Simulation summary

Crystal & Symmetry & Method & Volume-normalised absorption cross-section of a small spherical particle in water over 400–700 nm [μm²/μm³] & Volume-normalised absorption cross-section of a small spherical particle in water over 700–1350 nm [μm²/μm³] \\
\hline
La3Pd3Te4 & I-43d & r2SCAN+rVV10 & 8.7 & 2.9 \\